First-principles data

compound & symmetry & functional & result \\
\hline
LiEu$_2$Fe$_2$N$_3$ & #15 & r²SCAN & ρ × λ (worst axis) 268 ×10⁻¹⁶ Ω m²; spin polarisation of the current 100 % \\
Ba$_6$AsTe$_2$Cl$_3$ & #12 & r2SCAN+rVV10 & ρ × λ (worst axis) 35.9 ×10⁻¹⁶ Ω m² \\
Ca2Co3Rh2B4 & Fmmm & r²SCAN & ρ × λ (worst axis) 24.6 ×10⁻¹⁶ Ω m² \\
Na3PaNp2S6 & C2/m & r²SCAN & ρ × λ (worst axis) 134 ×10⁻¹⁶ Ω m²; spin polarisation of the current 100 % \\
Sc$_3$PdN & #63 & r²SCAN & ρ × λ (worst axis) 44.1 ×10⁻¹⁶ Ω m²; spin polarisation of the current 22 % \\
Sc2PtIn & P4/mmm & r²SCAN & ρ × λ (worst axis) 13.1 ×10⁻¹⁶ Ω m² \\
Hf$_2$ZnN & #63 & r²SCAN & ρ × λ (worst axis) 32.9 ×10⁻¹⁶ Ω m² \\
Ba$_3$Sr$_7$Ga$_4$ & #12 & r²SCAN & ρ × λ (worst axis) 121 ×10⁻¹⁶ Ω m²; spin polarisation of the current -73 % \\
Co$_5$Ni & #65 & r²SCAN & ρ × λ (worst axis) 7.61 ×10⁻¹⁶ Ω m²; spin polarisation of the current 56 % \\
YRhZn$_{11}$ & #12 & r²SCAN & ρ × λ (worst axis) 17.8 ×10⁻¹⁶ Ω m² \\
Mg$_5$Ga$_4$Al & #123 & r²SCAN & ρ × λ (worst axis) 10.1 ×10⁻¹⁶ Ω m² \\
YAl$_{11}$ & #141 & r²SCAN & ρ × λ (worst axis) 14.5 ×10⁻¹⁶ Ω m² \\